{"formula": "InGaZnO4 (amorphous, low density, 4.75 g/cm³)", "case": "O atom (bonded to 1 Ga and 2 Zn; 2.92 Å from the defect) at interstitial H (charge +1; as a hydroxyl; nearest metals Ga at 2.2 Å, Zn at 2.3 Å, Zn at 2.4 Å, In at 3.1 Å and Ga at 3.1 Å)", "xc": "HSE06 on r2SCAN geometries", "remark": "such values missed their lab check; a learned potential made the glass; includes a lasting rearrangement of the glass", "¹⁷O quadrupole coupling C_Q (eQV_zz/h) [MHz]": 5.07}